DFT results

Within r2SCAN+rVV10, pyridine adsorbed on amorphous SiO2 with 4.1 Si-CH3 per nm² (coverage 0.69 per nm², intact) (remark: one small patch, and a learned potential made the glass) is found to have a shortest nonbonded C···H distance between adsorbate C and surface H of 2.57 Å.
a free-standing (100) film of 8 cation layers cut from anatase (I41/amd) TiO2 (at +2% biaxial strain, bare) was studied in r2SCAN on r2SCAN+rVV10 geometries (remark: not checked against measurements; these methods wrongly put other TiO2 phases below rutile), where its energy relative to the bulk rutile (P42/mnm) phase without strain equals 215.3 meV per cation and its energy of the equally strained crystal that it was cut from relative to the bulk rutile (P42/mnm) phase without strain equals -24.3 meV per cation.
Within r2SCAN-D4//ωB97X-D3(BJ), the gas-phase dissociative electron attachment e⁻ + AlMe(nBu) → Al(nBu) + CH3⁻ (remark: not checked against measurements) is found to have a thermodynamic energy threshold E_thr at 0 K of 2.20 eV.
Within r2SCAN, an O atom (bonded to 1 In, 1 Ga and 2 Zn at 1.88 to 2.42 Å) in low-density non-crystalline InGaZnO4 (mass density 4.75 g/cm³) (melt-quench model no. 2, without defects) (remark: such values missed their lab check; a learned potential made the glass) is found to have an oxygen-17 quadrupolar coupling C_Q of 2.66 MHz and an asymmetry ηQ of the quadrupole coupling tensor of 0.74.
HfCp2Me2 adsorbed on hydroxylated monoclinic HfO2(-111), with 2.3 terminal OH and 2.3 bridging OH per nm² (adsorbed without dissociation, 0.76/nm²) was studied in r2SCAN+rVV10, where its shortest bond from adsorbate C to surface Hf equals 2.78 Å, its shortest bond from adsorbate H to surface Hf equals 2.35 Å and its largest change in Hf-C bond length on adsorption equals -0.032 Å.
the electron-attachment-induced fragmentation of vapor-phase SiFClBrI into SiClBrI⁻ and neutral F was studied in PBE0-D3(BJ)//ωB97X-D3(BJ) (remark: not checked against measurements), where its thermodynamic energy threshold E_thr at 0 K equals 3.11 eV.
Within LAK on r2SCAN geometries, an In atom (bonded to 6 O; 2.62 Å from the defect) at interstitial H (charge -1; as a hydroxyl; nearest metals In at 2.6 Å, Zn at 2.6 Å, In at 2.6 Å, In at 2.6 Å and Zn at 2.7 Å) in amorphous In-Ga-Zn oxide (In:Ga:Zn = 2:1:1) (remark: such values missed their lab check, which had only other elements; a learned potential made the glass; it may ionize in a larger cell; metals trap two of the electrons, and in HSE06 such forms are almost never as stable as charge +1) is found to have a ¹¹⁵In quadrupole coupling C_Q (eQV_zz/h) of 183 MHz.
The reaction MoCl5 → MoCl4* + Cl* at a full inhibitor layer of butylphosphonic acid (bound by BuPO3H2 → PC4H10O3* + ½ H2; 5.4 per nm²) on bare tungsten(110) (supercell area of 1.48 nm²) was studied in rev-vdW-DF2//r2SCAN+rVV10 (remark: not checked against measurements; an unconfirmed saddle; the adsorbed precursor is ionized, so this holds only at about one per cell), where its activation barrier from the adsorbed state equals 1.25 eV.
Within harmonic transition-state theory on optB88-vdW//rev-vdW-DF2, cyclo[CH2CH2CH2CH2CH2CH]* → cyclo[CH2CH2CH2CH2CHCH]* + H* on Cu(111) (remark: the same calculation in rev-vdW-DF2 missed its lab check on barriers) is found to have a 200 °C forward rate constant, log10(k/s⁻¹) of 5.0, a 300 °C forward rate constant, log10(k/s⁻¹) of 6.5, a 400 °C forward rate constant, log10(k/s⁻¹) of 7.6 and a log10 of the reverse rate constant in s⁻¹ at 300 °C, per site at unit coverages of 4.2.
A vacancy of Al in α-Al2O3 in R-3c (charge -1, spin 1, about C1 symmetry, nucleus: Al with 6 O at 1.82 to 1.97 Å, 1.93 Å from the atom with the most spin) was studied in r2SCAN on HSE06 geometries (remark: the isotropic part lacks core polarization), where its isotropic component of the aluminum-27 hyperfine interaction equals -9.96 MHz and its axial part b of the aluminum-27 hyperfine interaction (A∥ = A_iso + 2b) equals 0.54 MHz.
a bilayer of α-In2Se3 (fourfold side up) on α-In2Se3 (fourfold side down) with its upper layer shifted 5/12 of the cell's long diagonal from AbBcA AcBbA stacking (under a vertical pressure of 0.5 GPa, sites lettered from the bottom, anions in capitals, AbBcA BaCcB is at 1/3) was studied in r2SCAN+rVV10 (remark: not checked against measurements; a layer's own planes slip at some shifts, so it may keep its form only by symmetry), where its energy (enthalpy) relative to AbBcA BaCcB stacking equals 13.63 meV per unit cell, its vdW gap d_vdW (atomic plane to atomic plane) equals 3.023 Å and its ΔV (top vacuum − bottom vacuum) equals 25.8 mV.
Within r2SCAN, a Hf atom occupying an Al lattice site adjacent to a N interstitial (Hf_Al–N_i) in wurtzite AlN (charge -2, Cs symmetry, local vibrational mode: the 2nd highest of 3, mostly of atoms other than the defect's N) is found to have a Δω_harm (¹⁴N → ¹⁵N at the defect N) of -2.7 cm⁻¹ and a ¹⁴N → ¹⁵N isotope shift of the harmonic frequency for an N atom 2.31 Å from the defect N atom of -26.8 cm⁻¹.